Formula & Symmetry & System & Method & Remark & Result \\
\hline
neutral Tc atom interacting with a neutral Cs atom in vacuum & - & positive sign corresponds to δ+ on Cs, lowest electronic state obtained & scalar-relativistic r²SCAN & - & dipole moment μ at an interatomic distance of 0.8 Å 3.22 D; dipole moment μ at an interatomic distance of 0.9 Å 4.11 D; dipole moment μ at an interatomic distance of 1 Å 3.33 D; dipole moment μ at an interatomic distance of 1.1 Å 1.84 D; dipole moment μ at an interatomic distance of 1.2 Å 1.39 D; dipole moment μ at an interatomic distance of 1.3 Å 0.22 D \\
amorphous InGaZnO_x (In/Ga/Zn molar ratio 1/3/6) & - & O atom (of a hydroxyl; neighbours Zn at 1.94 Å (which has 4 O), Zn at 2.03 Å (5 O), Zn at 2.07 Å (4 O); H at 1.020 Å; 1.02 Å from the defect) at interstitial H (charge +1; as a hydroxyl; nearest metals Zn at 2.2 Å, Zn at 2.4 Å, Zn at 2.4 Å, Ga at 2.6 Å and Zn at 2.8 Å), broadened by 1 eV, energy scale aligned to the experimental peak of ZnO & r²SCAN with a full core hole & not checked against measurements; a learned potential made the glass; includes a lasting rearrangement of the glass & height of the only peak in the O K-edge absorption cross-section 1.31 Mb \\
single Cu adatom at a close-packed Cu(100) step with Co occupying half of the edge sites in alternation & - & - & DFT-PBEsol & the added element's arrangement is assumed & E_step − E_terrace (adatom at the lower step edge) -0.493 eV \\
one V atom on free-standing graphene with a divacancy whose 4 rim atoms are replaced by O & - & at the transition state for passing through & r²SCAN+rVV10 & - & d⊥ from the sheet mid-plane 0.00 Å; atoms-in-molecules (AIM) charge on V 1.13 e; shortest V-O distance 1.97 Å; deformation energy of the sheet 0.55 eV \\
free-standing (001) slab of polar orthorhombic (Pca21) HfO2 with 6 cation layers & - & polar axis [001], 26 Å² surface cell with 1 × (N substituted for O on the P+ surface, H⁺ adsorbed on the P− surface) & r²SCAN+rVV10 & not checked against measurements & average nearest-neighbour bond length in cation plane 1 starting from the polarisation's positive face 2.043 Å; average nearest-neighbour bond length in cation plane 2 starting from the polarisation's positive face 2.128 Å; average nearest-neighbour bond length in cation plane 3 starting from the polarisation's positive face 2.132 Å; average nearest-neighbour bond length in cation plane 4 starting from the polarisation's positive face 2.132 Å; average nearest-neighbour bond length in cation plane 5 starting from the polarisation's positive face 2.132 Å; average nearest-neighbour bond length in cation plane 6 starting from the polarisation's positive face 2.095 Å \\
Sr-doped polar orthorhombic Hf0.5Zr0.5O2 (Pca2₁) with Sr on 3.12% of cation sites and charge-compensating vacancies on 1.56% of O sites & - & (001) film, biaxial strain ε = 0%, one quasi-random cation arrangement in a Zr16Hf15SrO63 cell & r²SCAN+rVV10 & - & density (ρ) 8.041 g cm⁻³; effective phonon frequency of the polar modes 303 1/cm \\
exit-channel complex of the gas-phase HfF4 + Al(C2H5)3 → Hf(C2H5)F3 + Al(C2H5)2F ligand exchange & - & 2S+1 = 1 & PBE0-D3(BJ)//ωB97X-D3(BJ) & not checked against measurements & ΔH(298 K) relative to separated reactants -132.7 kJ mol⁻¹ \\
dissociative electron ionisation of an isolated ReOCl2 molecule into ReOCl⁺, atomic chlorine and 2 outgoing electrons & - & - & r²SCAN-D4//ωB97X-D3(BJ) & not checked against measurements & reaction threshold energy from thermochemistry at 0 K 13.27 eV \\
amorphous In-Zn oxide (In:Zn = 1:3) & - & O atom (bonded to 1 In and 2 Zn; 1.51 Å from the defect) at interstitial H (charge +1; as a hydroxyl; nearest metals Zn at 2.3 Å, Zn at 2.3 Å, Zn at 2.5 Å, Zn at 2.5 Å and In at 2.6 Å) & DFT (r2SCAN) & such values missed their lab check; a learned potential made the glass & oxygen-17 quadrupolar coupling C_Q 3.51 MHz; electric field gradient asymmetry parameter 0.54 \\
low-density a-InGaZnO4 (ρ = 5.24 g/cm³) & - & In atom (bonded to 6 O; 3.61 Å from the defect) at interstitial H (charge -1; as a hydroxyl; nearest metals Ga at 2.3 Å, Zn at 2.6 Å, Ga at 2.7 Å, Ga at 3.0 Å and In at 3.6 Å) & LAK on r²SCAN geometries & such values missed their lab check, which had only other elements; a learned potential made the glass; metals trap two of the electrons, and in HSE06 such forms are almost never as stable as charge +1 & ¹¹⁵In quadrupole coupling C_Q (eQV_zz/h) -187 MHz \\
W(NtBu)2(NMe2)2 adsorbed on bare TiN(100) & - & molecularly adsorbed at 0.56 per nm² & rev-vdW-DF2 & the same calculation in r2SCAN+rVV10 missed its lab check & ΔE_ads (negative means binding) -2.67 eV \\
amorphous InGaZnO_x (In/Ga/Zn molar ratio 2/3/1) & - & In atom (bonded to 5 O; 3.97 Å from the defect) at an O vacancy holding one H (charge +1; as H on metal; the missing O was bonded to 2 In, 1 Ga and 1 Zn; nearest metals Ga at 1.8 Å, In at 2.1 Å, Zn at 2.5 Å, In at 2.5 Å and In at 3.6 Å) & LAK on r²SCAN geometries & such values missed their lab check, which had only other elements; a learned potential made the glass & ¹¹⁵In quadrupole coupling C_Q (eQV_zz/h) 185 MHz \\
Ge & Fd-3m, cubic & tensile axis ∥ [210], all other σij = 0 & DFT (r2SCAN) & - & lateral strain ε_lat normal to the plane containing the load axis and [001] at 1% longitudinal tensile strain -0.1 %; lateral strain ε_lat normal to the plane containing the load axis and [001] at 2.5% longitudinal tensile strain -0.3 %; lateral strain ε_lat normal to the plane containing the load axis and [001] at 5% longitudinal tensile strain -0.4 %; lateral strain ε_lat normal to the plane containing the load axis and [001] at 7.5% longitudinal tensile strain -0.6 %; lateral strain ε_lat normal to the plane containing the load axis and [001] at 10% longitudinal tensile strain -0.7 %; lateral strain ε_lat normal to the plane containing the load axis and [001] at 12.5% longitudinal tensile strain -0.7 % \\
the transition state of the gas-phase ligand exchange BCl3 + SiH4 → BHCl2 + SiH3Cl & - & singlet path & ωB97X-D3(BJ) & - & length of the forming Si–Cl bond 2.40 Å; Mayer bond order of the developing silicon–chlorine bond 0.54 \\
the aqueous oxidation of the Si-Si bond of SiHF2-SiH3 (a cluster model of silicon) by HO2⁻ & - & 3 further explicit waters, etchant at 1 mol/L, multistep oxidation & DLPNO-CCSD(T)/CBS//B3LYP-D4 plus ωB97M-V/SMD solvation & this method missed its lab check; the vibrations don't confirm a saddle & Gibbs energy of the third transition state relative to the separated reactants (Si-O forms and Si-O breaks, 25 °C) 18.8 kJ/mol \\
tetragonal BaTiO3(001) film (space group P4mm) between two short-circuited RuO2-terminated SrRuO3(001) electrodes & - & 25 cation layers, BaO-terminated, cubic perovskite SrRuO3 strained to match the film, abrupt interfaces, single domain & r²SCAN+rVV10 & not checked against measurements; sensitive to spin; a band edge is near the Fermi level in r2SCAN+rVV10, so carriers may spill into the film & electric displacement field at the center of the film 25.6 μC/cm2 \\
gas-phase silylation reaction MoI4 + SiH4 → Mo(SiH3)I3 + HI & - & - & ωB97X-D3(BJ) & - & transition-state entropy relative to the separated reactants at 298 K and 1 bar for the triplet pathway -115.3 J/(mol K); ZPE term in the triplet-channel enthalpy barrier referenced to infinitely separated reactants -3.6 kJ mol⁻¹ \\
transformation of H2O2 plus GeHF2(SiH3) into H2O plus GeHF2(OSiH3) under aqueous conditions & - & 1 M undissociated species in pure water, implicit solvent only & LC-ωPBE-D3(BJ)/SMD//B3LYP-D4 & checked against only a few measurements & change in Gibbs energy on reaction at 25 °C -436.9 kJ mol⁻¹ \\
H_Se defect in a free-standing InSe monolayer & - & - & r²SCAN+rVV10 & a lower bound, as the guest's own compounds aren't counted; not checked against measurements & formation energy of the neutral defect under In-rich conditions, with μ_H referenced to H2 gas 1.73 eV; formation energy of the neutral defect under Se-rich conditions, with μ_H referenced to H2 gas 2.93 eV \\
gaseous MoFCl3 & - & name: trichlorofluoromolybdenum & ωB97M-V without VV10//ωB97X-D3(BJ) & - & μ_tot 0.18 D \\
Ge (Fd-3m) with Sn on 3.12% of the Ge sites (1.4×10²¹ cm⁻³) & - & periodic array of neutral dopants, at the undoped r2SCAN lattice, site symmetry -43m & DFT (r2SCAN) & not checked against measurements & average first-shell distance around tin 2.585 Å; Sn displacement from the substitutional site 0.00 Å; mean NN distance dNN of the replaced atom (undoped host) 2.458 Å \\
O segregant at the N-terminated Cu(111)/WC-type TaN(0001) coincidence interface & - & lowest-energy interstitial position, area per solute 0.66 nm², commensurate at 4:3 surface cells, twist angle of 30°, in-plane strains of -0.6% and -0.6% in TaN & DFT (r2SCAN) & not checked against measurements; an idealized interface, with no sites tried inside the TaN & E_seg relative to an interstitial site in bulk Cu (negative if bound) -0.07 eV \\
neutral Se atom interacting with a neutral Mo atom in vacuum & - & lowest state identified, atoms colliding head-on, vs. initial relative kinetic energy & scalar-relativistic MP2 & not checked against measurements & closest-approach distance at 3000 eV 0.4517 Å \\
Ca5Pt3 & I4/mcm, tetragonal & DFT-r2SCAN optimised crystal structure & hybrid DFT (HSE06) & - & areal ballistic conductance for transport normal to the (001) plane 0.262 ×10¹⁵ S/m²; areal ballistic conductance for transport normal to the (100) plane 0.228 ×10¹⁵ S/m²; areal ballistic conductance for transport normal to the (110) plane 0.224 ×10¹⁵ S/m²; areal ballistic conductance for transport normal to the (101) plane 0.248 ×10¹⁵ S/m²; areal ballistic conductance for transport normal to the (111) plane 0.240 ×10¹⁵ S/m² \\